First-principles data

At the HSE06 level, Au$_3$O$_{12}$Pd$_4$Y (space group Im$\bar{3}$) shows a theoretical E$_g$ of 0.00 eV.

At the r2SCAN level, F$_6$FrK$_5$ (space group C2/m) shows a theoretical E$_g$ of 6.28 eV.

According to r2SCAN, CsKZnH4 (space group Cmcm) has a theoretical E$_g$ of 3.84 eV.

At the HSE06 level, CPa$_2$Te$_2$ (space group C2/m) shows a theoretical E$_g$ of 0.00 eV.

At the HSE06 level, C$_{13}$H$_{19}$NO$_5$ (space group P2$_1$) shows a theoretical E$_g$ of 5.84 eV.

At the HSE06 level, TlVO2(SO4)·3H2O (space group P21) shows a theoretical E$_g$ of 4.07 eV.

According to r2SCAN, Au$_4$Mg$_5$Ni (space group P4/mmm) has a theoretical E$_g$ of 0.00 eV.

At the HSE06 level, C$_{12}$H$_{10}$N$_2$NiO$_4$ (space group C2/c) shows a theoretical E$_g$ of 4.19 eV.

At the HSE06 level, CrCsP$_2$S$_4$Se$_3$ (space group C2) shows a theoretical E$_g$ of 2.74 eV.

At the HSE06 level, CuCoF6 (space group C2/m) shows a theoretical E$_g$ of 3.38 eV.

At the HSE06 level, Cr$_{14}$S$_{20}$V (space group C2/m) shows a theoretical E$_g$ of 0.00 eV.

According to HSE06, CoLa$_2$O$_5$ (space group P1) has a theoretical E$_g$ of 1.69 eV.

At the HSE06 level, In3SnSe6 (space group P21/m) shows a theoretical E$_g$ of 0.00 eV.

According to GW (G₀W₀@r2SCAN), ordered Hf$_{0.75}$Zr$_{0.25}$O$_2$ (space group I$\bar{4}$2m) has a theoretical E$_g$ of 6.63 eV.

According to HSE06, Se$_4$Tm$_2$Yb (space group Pnma) (remark: 4f levels left out) has a theoretical E$_g$ of 1.04 eV.

At the r2SCAN+rVV10 level, Sb$_{10}$Se$_3$ (space group R$\bar{3}$m) shows a theoretical E$_g$ of 0.00 eV.

According to HSE06, FeLi$_4$O$_{12}$W$_3$ (space group P2) has a theoretical E$_g$ of 2.09 eV.

According to HSE06, CoPO$_4$ (cobalt(III) phosphate) (space group C222$_1$) has a theoretical E$_g$ of 2.97 eV.

According to r2SCAN+rVV10, MnTaTe4 (space group P-3m1) has a theoretical E$_g$ of 0.00 eV.

According to r2SCAN, B$_2$FrO$_6$Ta (space group Pmn2$_1$) has a theoretical E$_g$ of 3.95 eV.

According to HSE06, Hg$_3$Se$_2$Te (space group Cc) has a theoretical E$_g$ of 0.00 eV.

At the HSE06 level, C$_{12}$H$_4$F$_4$I$_2$N$_2$ (space group P$\bar{1}$) shows a theoretical E$_g$ of 3.21 eV.

At the r2SCAN+rVV10 level, ClO$_3$SbTi (space group C2/m) shows a theoretical E$_g$ of 1.92 eV.

According to HSE06, Cs$_2$S$_4$Te (space group C2/m) has a theoretical E$_g$ of 2.18 eV.

At the HSE06 level, Br$_6$Cs$_2$Os (space group Fm$\bar{3}$m) shows a theoretical E$_g$ of 1.41 eV.

According to r2SCAN, GaHfRhSc (space group P4mm) has a theoretical E$_g$ of 0.00 eV.

According to HSE06, ordered Mg$_{0.25}$Cd$_{0.75}$S (space group P$\bar{4}$3m) has a theoretical E$_g$ of 2.70 eV.

According to r2SCAN+U, B$_2$Ba$_2$Fe$_2$MgO$_{18}$P$_4$ (space group P1) has a theoretical E$_g$ of 2.96 eV.

According to HSE06, CuS$_2$ScSeSr (space group Cmcm) has a theoretical E$_g$ of 1.72 eV.

According to HSE06, Cu$_3$InSe$_4$ (space group I$\bar{4}$2m) has a theoretical E$_g$ of 0.00 eV.

At the HSE06 level, NaO$_6$ReSr$_2$ (space group P2$_1$/c) shows a theoretical E$_g$ of 3.60 eV.

At the r2SCAN level, AlHf$_2$N (space group R$\bar{3}$m) shows a theoretical E$_g$ of 0.00 eV.